Simulation summary

Q: What does PBE0 give for indium gallium aluminum phosphide (InGa$_{2}$Al$_{2}$P$_{5}$) (R3m, #160)?
A: The calculated direct gap E$_{g}$,dir is 2.878 eV.

Q: What does HSE06 hybrid DFT give for C$_{5}$Si$_{3}$Ti$_{2}$ (P3m1, #156)?
A: The heat of formation is -0.20 eV atom⁻¹.